Crystal, Symmetry, Case, Method, Remark, Result, experiment
ZnCdSi2O6, R3, "ε = +3% along [1-100], all other strain components zero", CHGNet 0.3.0 (machine-learned potential), -, strain energy Es 8.414 meV per atom; longitudinal stress in uniaxial tension (+) or compression (−) 8.112 GPa, -
Mg8S7Se, P3m1, -0.5% uniaxial strain along [1-100], HSE06@PBE, -, calculated band-gap energy 3.50 eV, -
Hf2SSe2Te, Cm, -2.4% [001] uniaxial strain, PBE+D3(BJ), -, volume per atom 24.7 Å³ per atom, -
2H-carborundum, -, +1.5% [1-100]/[0001] shear strain, SCAN, -, electron effective mass 0.35 mₑ, unstrained SiC (phase not stated): electron mass 0.6 m_e (mean value)
NbSe2 (niobium(IV) selenide), -, "2D sheet, +1% in-plane biaxial strain", r2SCAN, without LO-TO splitting, highest phonon wavenumber at q = 0 (without LO–TO splitting) 287 cm⁻¹, -
Ta3Ag, Pm-3m, -, r2SCAN, -, density of electronic states g(E) within roughly 0.2 eV on either side of the Fermi level 1.117 states/eV per atom; average Fermi velocity 3.740 10⁵ m/s, -
Cd2ZnS3, Imm2, at 1.5 GPa, PBE, -, volume per atom 23.4 Å³ per atom, -
Sn2GeSi, R3m, -, PET-OMAD-S (machine-learned potential), -, elastic stiffness c44 22.05 GPa; Voigt-Reuss-Hill Poisson ratio ν_VRH 0.295; Vickers hardness predicted by an empirical model 3.814 GPa; longitudinal wave velocity of the polycrystalline aggregate 4.135 km/s; polycrystalline transverse sound velocity 2.231 km/s; Debye characteristic temperature from elastic data 245.1 K, -